DFT-PBEsol gives the Ta2HfN (100) surface in P4/nmm, tetragonal (9.8 Å thick film) a DOS within ~0.2 eV of E_F of 0.712 states/eV per atom.
DFT (r2SCAN) gives the (101) surface of CaAgF4 in I41/a (9.9 Å film) an average distance from each atom to its closest neighbor of 2.122 Å, a z_max − z_min of the slab's atomic positions of 9.527 Å and a shortest interatomic distance of 1.965 Å.
DFT (r2SCAN) predicts that MnTi4Zr in C2/m, monoclinic has a formation enthalpy of -0.01 eV atom⁻¹.
HSE06+D3 gives HBiSe2O6 in Cc, monoclinic a calculated E_g (direct) of 5.136 eV.